We ran r2SCAN+rVV10 on the reaction OH* + CF3COOH → O2CCF3* + H2O on SiOCH, modeled as methylated amorphous SiO$_2$ with 2.8 Si-CH$_3$ and 1.4 OH per nm² (1.45 nm² supercell) (remark: not checked against measurements; one patch of a glass that a learned potential made; the slab may have a lower form) and found that its ΔE$_{rxn}$ (separated reactants → adsorbed products) is -0.42 eV, its reaction energy between isolated reactants and isolated products is -0.03 eV and its desorption energy of the gaseous by-product is 0.40 eV.
When the CH$_2$C(O)CC(C)O* + O* → CHC(O)CC(C)O* + OH* step on the (321) surface of Mo is calculated with optB88-vdW//rev-vdW-DF2 (remark: not checked against measurements), the ΔE$_r$ (each adsorbed species calculated separately) is 0.18 eV.
When the reaction RuCp(CO)* → Ru(CO)* + (Cp)* on Ru(0001) is calculated with rev-vdW-DF2 (remark: this method puts whole depositions too far uphill), the ΔE$_r$ (each adsorbed species calculated separately) is 0.11 eV.
When the reaction AlH(CH3)2* + RhF6* → AlH(CH3)2F* + RhF5* on Al/Rh-terminated RhAl(110) is calculated with RPBE//rev-vdW-DF2 (remark: this method puts whole depositions too far uphill; a bond is so stretched that an adsorbate may be little more than its pieces; a pose with a barely broken bond is lower), the ΔE$_r$ (each adsorbed species calculated separately) is -3.67 eV.
When the reaction [C2H3O2]* + MoO2Cl2 → Cl* + [C2H3O2]MoO2Cl at a full inhibitor layer of acetic acid (bound by AcOH + NH2* → C2H3O2* + NH3; 4.3 per nm²), less one molecule per cell, on a-Si$_3$N$_4$ with 4.3 NH$_2$/nm² and 4.3 NH/nm² (1.16 nm² supercell) is calculated with HSE06-D3(BJ)//r2SCAN+rVV10 (remark: not checked against measurements; its edge-sharing tetrahedra may be unusually reactive; one patch of a glass that a learned potential made; the slab has a lower form), the ΔE$_{rxn}$ (separated reactants → adsorbed products) is -0.15 eV and the reaction energy between isolated reactants and isolated products is 0.23 eV.
When the surface reaction Mo(NH$_3$)I(ads) → MoI(ads) + NH$_3$(ads) on Mo/N-terminated β-Mo$_2$N(001) is calculated with optB88-vdW//rev-vdW-DF2 (remark: this method puts whole depositions too far uphill; the program warned about an electronic state), the ΔE$_r$ (each adsorbed species calculated separately) is 0.01 eV.
We ran r2SCAN+rVV10//rev-vdW-DF2 on the surface reaction CH$_3$OH* → CH$_3$O* + H* on the Al-terminated γ-TiAl(110) surface (remark: not checked against measurements; the slab's lower magnetic state isn't used) and found that its ΔE$_r$ (each adsorbed species calculated separately) is -1.26 eV.
We ran r2SCAN+rVV10//rev-vdW-DF2 on the loss of one Cl atom from adsorbed AlH$_2$Cl to the Al/Ni-terminated NiAl(110) surface, leaving AlH$_2$* and Cl* (remark: this method puts whole depositions too far uphill) and found that its ΔE$_r$ (each adsorbed species calculated separately) is 0.47 eV.